Formula	Space group	Theory	Remark	E_form [eV per atom]
Hf2Sn2SeS7	P1	DFT (PBEsol)	-	-0.87
Co1 Ni1 Si4	R3̄m	DFT (LDA)	doubtful: it includes the strain energy of another functional's geometry	-0.48